Simulation summary

Compound	Symmetry	Theory	Cell volume per atom [A^3/atom]
ordered Mg₀.₅Cd₀.₅Te₀.₇₅Se₀.₂₅	P-4m2, No. 115	r²SCAN	32
černýite (Cu₂CdSnS₄)	-	r²SCANh	21